DFT results

Task: estimate the TASK result for V_O with 2 added H near the m-HfO2(001)/a-SiO2 interface (distance from interface 1 into the amorphous SiO2: 6.2 Å) (remark: one site in one model; shallow levels aren't counted; the passivant doesn't stay bonded at the defect; includes a wider rearrangement of the stack).
Answer: thermodynamically stable charge state at EF = E_VBM of monoclinic HfO2 4 e and stable charge state at EF = E_CBM of monoclinic HfO2 0.00 e